{"formula": "chalcopyrite ZnSnAs2", "sg": "I-42d, no. 122", "xc": "r²SCAN", "formation energy [eV/atom]": -0.26, "observed": "formation enthalpy = -58.6 kJ/mol, or -0.152 eV/atom"}
{"formula": "monoclinic Sc2SeS2", "sg": "C2/m, no. 12", "xc": "r²SCAN", "formation energy [eV/atom]": -2.12}